Computed values

rVV10 run on C5H5ClIN (space group P21/m, monoclinic), -0.75% uniaxial strain along [001] finished: energy relative to the unstrained cell = 0.043 meV/atom, uniaxial stress, positive in tension = -0.161 GPa
MACE-MPA-0 (machine-learned potential) run on V7Rh (space group I4/mmm), -3% biaxial strain in the (001) plane, other dimensions held finished: energy relative to the unstrained cell = 37.82 meV/atom, mean in-plane stress, positive in tension = -16.01 GPa